strontium metatantalate (001) (Pnma)/silicon(110) (Fd-3m) by r2SCAN+rVV10 with HSE06 band edges => valence offset (film less substrate) -4.07 eV, conduction offset (film less substrate) -0.386 eV
AlGaN2(100) (Pmc21) [wurtzite (11-20)]/disilicon dinitride oxide (110) (Cmc21), fit 2 by r2SCAN+rVV10 with HSE06 band edges => valence offset (film less substrate) 0.991 eV, conduction offset (film less substrate) -1.27 eV